DFT results

| Compound | Symmetry | Method | Result |
|---|---|---|---|
| CrCaBaF7 | P2/c, No. 13 | HSE06 | computed least direct gap 5.94 eV |
| TiRhPtAu | I-4m2 | r²SCAN | electrons per atom (filled shells, Ti 3d) 2.7; band centre from the Fermi level (filled shells, Ti 3d) -2.34 eV; electrons per atom (filled shells, Rh 4d) 8.4; band centre from the Fermi level (filled shells, Rh 4d) -2.23 eV; electrons per atom (filled shells, Pt 5d) 9.0; band centre from the Fermi level (filled shells, Pt 5d) -3.44 eV |